Computed values

Q: What does LAK on r2SCAN geometries give for an O atom (bonded to 2 In and 1 Ga; 3.04 Å from the defect) at interstitial H (charge +1; as a hydroxyl; nearest metals In at 2.6 Å, In at 2.7 Å, In at 2.8 Å, Ga at 2.8 Å and Zn at 2.9 Å) in amorphous InGaZnO4 (cooled at 270 K/ps) (remark: such values missed their lab check; a learned potential made the glass; includes a lasting rearrangement of the glass)?
A: The C_Q(¹⁷O) is 4.66 MHz.